[a mean-field microkinetic model on RPBE//rev-vdW-DF2 (worse than guessing on published processes)] thermal ALD of Mo on Mo(110) using Mo(C6H6)2 and HCHO, doses: 10 Pa for 2 s then 100 Pa for 10 s, with 5 s purges (remark: this model missed its lab check; the model has no sink for the precursor's carbon, so any that stays limits growth; saturation is unsure, as dense layers rebuild the surface; no growth of Mo, with solid C favoured; that may be false, as this functional puts deposition too far uphill): net Mo growth per cycle (100 °C) = 0.00 atoms/nm², net Mo growth per cycle (200 °C) = 0.00 atoms/nm²